Computed values

amorphous InGaZnO4 of low density (5.53 g/cm³), Zn atom (bonded to 4 O; to 5 O without the defect; 2.49 Å from the defect) at an O vacancy holding two H (charge 0; as two H on metals; the missing O was bonded to 2 In and 2 Zn; nearest metals In at 2.0 Å, Zn at 2.2 Å, In at 2.3 Å, Zn at 2.5 Å and Zn at 3.5 Å) / LAK on r2SCAN geometries (remark: such values missed their lab check; a learned potential made the glass; the sign means little, as η is near 1) / QCC C_Q for Zn-67 15.9 MHz
gaseous TaCl4(SMe), name: tetrachloro(methanethiolato)tantalum / PBE0-D3(BJ)//ωB97X-D3(BJ) (remark: not checked against measurements) / first vertical ionization energy 9.61 eV / adiabatic ionization energy 8.69 eV / vertical electron affinity 2.15 eV / electron affinity E(optimized neutral) − E(optimized anion) 2.41 eV / anion vertical electron detachment energy (VEDE) 2.66 eV